First-principles data

When Cd3Zn3S2Te4 (P3m1) (+1.12% shear strain between [1-100] and [0001]) is calculated with rSCAN, the calculated lowest direct bandgap is 0.429 eV.

When orthorhombic Au₂Ba₂Sn (Immm) (under biaxial strain of +1.5% in the (100) plane) is calculated with DFT-r2SCAN (remark: without LO-TO splitting), the highest-frequency Γ mode without LO–TO splitting is 99 cm-1.

When monoclinic AgCu₃Rh (P2/m) is calculated with PET-OMat-S (machine-learned potential), the E_f is 0.16 eV per atom.

When tetragonal AgCu₂Pt (I4̄m2) is calculated with DFT-HSE06, the N(E) within ~0.2 eV of E_F is 0.256 states/eV per atom.